A disordered solid solution of GdHoTi2O7 in #227 was studied in r2SCAN (remark: The cell didn't keep the structure that is given, since the atoms of one kind of site moved 0.10 Å together, so its values are those of a distorted form), where its mean sizes of spin moments in atomic spheres without the 4f moments of Ho (Gd) equals 6.83 μB.